First-principles data

compound	case	functional	remark	nuclear quadrupole coupling constant C_Q of ⁷¹Ga [MHz]
low-density a-InGaZnO4 (ρ = 4.75 g/cm³)	Ga atom (bonded to 4 O at 1.83 to 1.90 Å), defect-free quenched configuration #8	LAK on r2SCAN geometries	such values missed their lab check; a learned potential made the glass	18.3